Simulation summary

Q: What does r2SCAN meta-GGA give for trigonal Sc-Ru-Al compound Sc₂Ru₄Al₃ in P3̄m1, #164?
A: The reflectivity for light of wavelength 450 nm is 46 %, the reflectivity for light of wavelength 550 nm is 48 %, the reflectivity for light of wavelength 633 nm is 56 % and the reflectivity for light of wavelength 650 nm is 57 %.

Task: estimate the r2SCAN meta-GGA result for orthorhombic LaRh₂As (lanthanum rhodium arsenide) in Cmcm, #63.
Answer: reflectivity for light of wavelength 450 nm 49 %, reflectivity for light of wavelength 550 nm 51 %, reflectivity for light of wavelength 633 nm 49 % and reflectivity for light of wavelength 650 nm 50 %

Task: estimate the r2SCAN meta-GGA result for hexagonal Ta₄SnGeC₂ in P6̄m2, #187.
Answer: reflectivity for light of wavelength 450 nm 47 %, reflectivity for light of wavelength 550 nm 49 %, reflectivity for light of wavelength 633 nm 53 % and reflectivity for light of wavelength 650 nm 55 %

Q: What does r2SCAN meta-GGA give for BiRe2O6 in C2/c?
A: The reflectivity for light of wavelength 450 nm is 22 %, the reflectivity for light of wavelength 550 nm is 20 %, the reflectivity for light of wavelength 633 nm is 27 % and the reflectivity for light of wavelength 650 nm is 30 %.

Task: estimate the r2SCAN meta-GGA result for BaIrSnGe in P4/nmm.
Answer: reflectivity for light of wavelength 450 nm 37 %, reflectivity for light of wavelength 550 nm 49 %, reflectivity for light of wavelength 633 nm 57 % and reflectivity for light of wavelength 650 nm 58 %

Q: What does r2SCAN meta-GGA give for Ru6ZnAl5 in Immm?
A: The reflectivity for light of wavelength 450 nm is 34 %, the reflectivity for light of wavelength 550 nm is 31 %, the reflectivity for light of wavelength 633 nm is 72 % and the reflectivity for light of wavelength 650 nm is 78 %.

Task: estimate the r2SCAN meta-GGA result for monoclinic Ca-Ni-In compound Ca₃Ni₂In₃ in C2/m, #12.
Answer: reflectivity for light of wavelength 450 nm 50 %, reflectivity for light of wavelength 550 nm 55 %, reflectivity for light of wavelength 633 nm 58 % and reflectivity for light of wavelength 650 nm 59 %

Task: estimate the r2SCAN meta-GGA result for Zr2Pd2Ag in P4/mbm.
Answer: reflectivity for light of wavelength 450 nm 47 %, reflectivity for light of wavelength 550 nm 50 %, reflectivity for light of wavelength 633 nm 48 % and reflectivity for light of wavelength 650 nm 48 %

Task: estimate the r2SCAN meta-GGA result for tetragonal Sc-Zr-Ru compound Sc₂ZrRu₃ in P4/mmm, #123.
Answer: reflectivity for light of wavelength 450 nm 43 %, reflectivity for light of wavelength 550 nm 47 %, reflectivity for light of wavelength 633 nm 47 % and reflectivity for light of wavelength 650 nm 46 %

Q: What does r2SCAN meta-GGA give for rhombohedral Sr-Y-Pt compound Sr₃YPt₈ in R3m, #160?
A: The reflectivity for light of wavelength 450 nm is 53 %, the reflectivity for light of wavelength 550 nm is 60 %, the reflectivity for light of wavelength 633 nm is 58 % and the reflectivity for light of wavelength 650 nm is 58 %.

Q: What does r2SCAN meta-GGA give for orthorhombic Ca-Y-Ni-In compound CaYNi₄In₂ in Pmm2, #25?
A: The reflectivity for light of wavelength 450 nm is 52 %, the reflectivity for light of wavelength 550 nm is 56 %, the reflectivity for light of wavelength 633 nm is 60 % and the reflectivity for light of wavelength 650 nm is 59 %.

Task: estimate the r2SCAN meta-GGA result for orthorhombic Th-Co-Au compound Th₂Co₂Au in Cmmm, #65.
Answer: reflectivity for light of wavelength 450 nm 57 %, reflectivity for light of wavelength 550 nm 59 %, reflectivity for light of wavelength 633 nm 61 % and reflectivity for light of wavelength 650 nm 61 %